{"formula": "otherwise hydrogen-terminated Si(001) 2x1 surface", "case": "reaction GeH3CH3(g) → GeH2CH3* + H* (dissociative adsorption) at neighbouring atoms of two dimers in one row (bare Si and bare Si), 2.36 nm² cell", "xc": "r2SCAN+rVV10", "Ge-Si bond length of the newly formed bond in the product [Å]": 2.38, "H-Si bond length of the newly formed bond in the product [Å]": 1.49}
{"formula": "Mo2N", "sg": "I41/amd", "case": "interstitial Li", "xc": "r2SCAN", "remark": "not checked against measurements; the host's order may not be its lowest; the perfect host can distort, which makes this less sure; the ideal crystal is unstable in this method", "Li defect formation energy (reference: elemental bulk Li) [eV]": 3.13}
{"formula": "parallel bilayer GaS sliding from the AbbA BccB to the AbbA CaaC configuration", "case": "under a vertical pressure of 8 GPa, sites lettered from the bottom, anions in capitals", "xc": "HSE06-D3(BJ) on r2SCAN+rVV10 geometries", "remark": "not checked against measurements", "change in electrostatic potential difference across the slab (vacuum above minus vacuum below) [mV]": 56.4, "out-of-plane 2D switchable polarisation (magnitude of ΔPz/2) [pC/m]": 0.250}
{"formula": "gaseous GaMe(NMe2)2", "case": "name: bis(dimethylamido)(methyl)gallium", "xc": "G0W0@ωB97X-D3(BJ)//ωB97X-D3(BJ)", "remark": "not checked against measurements", "binding energy of occupied level 14, counted from the highest, with levels of like energy grouped [eV]": 21.9, "binding energy of occupied level 15, counted from the highest, with levels of like energy grouped [eV]": 22.6, "binding energy of occupied level 16, counted from the highest, with levels of like energy grouped [eV]": 25.3, "binding energy of occupied level 17, counted from the highest, with levels of like energy grouped [eV]": 27.3}
{"formula": "Pb2ZrTiO6 (PZT 50/50)", "sg": "No. 160", "case": "Pt-on-Zr substitution", "xc": "r2SCAN", "nearest-neighbour Pt–O distance, charge state +3 [Å]": 1.92, "Pt off-site displacement, q = +3 [Å]": 0.23, "nearest-neighbour Pt–O distance, charge state +2 [Å]": 1.92, "Pt off-site displacement, q = +2 [Å]": 0.22, "nearest-neighbour Pt–O distance, charge state +1 [Å]": 1.93, "Pt off-site displacement, q = +1 [Å]": 0.22}
{"formula": "amorphous Ga-Zn oxide (Ga:Zn = 1:1)", "case": "O atom (bonded to 2 Ga and 1 Zn at 1.81 to 2.08 Å), defect-free, quenched sample 5", "xc": "r2SCAN", "remark": "such values missed their lab check; a learned potential made the glass", "C_Q (e²qQ/h) of ¹⁷O [MHz]": 5.44, "electric-field-gradient (EFG) asymmetry η": 0.56}
{"formula": "bond scission of adsorbed CHCHCCHCH that gives CHCHCCHC* and H* on rhodium (100)", "xc": "rev-vdW-DF2", "remark": "not checked against measurements", "reaction energy E_rxn, non-interacting separate adsorbates [eV]": 0.38}
{"formula": "wurtzite Al0.67Sc0.33N with Y on 16.7% of the cation sites", "case": "(0001) film at -3% biaxial strain, one quasi-random Al24Sc16Y8N48 cell, uniform polarization reversal through the layered hexagonal structure", "xc": "r2SCAN", "remark": "not checked against measurements", "ΔEsw (switching barrier) [meV per formula unit]": 351.0, "energy of the polarization-reversed state with respect to the starting state, for a fixed dopant arrangement [meV per formula unit]": -0.6}
{"formula": "HfB2 (hafnium diboride)", "sg": "No. 191", "case": "Zr-on-Hf substitution", "xc": "RPBE on r2SCAN geometries", "remark": "not checked against measurements; may not be converged with the cell's size", "solution energy of Zr relative to bulk Zr and bulk Hf [eV]": -0.06}
{"formula": "gas-phase reaction of MoO2F2 with (CH3)3CNH2 giving MoO2((CH3)3CNH)F and HF", "xc": "transition-state theory with Eckart tunneling on PW6B95-D3(BJ)//ωB97X-D3(BJ)", "remark": "the same calculation in ωB97M-V missed its lab check on rates", "log10 of the high-pressure-limit rate constant (cm³ molecule⁻¹ s⁻¹) at 100 °C": -18.6, "log10 of the high-pressure-limit rate constant (cm³ molecule⁻¹ s⁻¹) at 200 °C": -17.9, "log10 of the high-pressure-limit rate constant (cm³ molecule⁻¹ s⁻¹) at 300 °C": -17.4, "log10 of the high-pressure-limit rate constant (cm³ molecule⁻¹ s⁻¹) at 400 °C": -17.1}
{"formula": "RhCl3/RhAl(110) adsorption system (Al/Rh-terminated, 7.9 CH3/nm² preadsorbed)", "case": "1.01 nm² cell", "xc": "RPBE//rev-vdW-DF2", "remark": "the same calculation in rev-vdW-DF2 missed its lab check on clean surfaces; an adsorbed state may be short-lived; it may split as it lands", "adsorption energy relative to that on the clean surface (positive = destabilized) [eV]": 3.70}
{"formula": "amorphous phase of In-Ga-Zn-O with 1:2:1 cation stoichiometry", "case": "O vacancy with one H 2.0 Å away (charge 0; as H on metal; the missing O was bonded to 2 Ga and 1 Zn; the metals nearest to the vacant site are Ga at 1.6 Å, Zn at 2.1 Å, Ga at 2.3 Å, Ga at 3.1 Å and Zn at 3.1 Å)", "xc": "LAK on r2SCAN geometries", "remark": "not checked against measurements; a learned potential made the glass; this form is never the stable one in HSE06", "second-moment width √M2 of the full In, Ga and H ESR hyperfine envelope [mT]": 59.8, "square root of the second central moment of the full EPR spectrum due to In, Ga and H hyperfine interactions without the nucleus contributing most [mT]": 4.1, "spin participation ratio (as a fraction of a cell of about 170 atoms)": 0.041}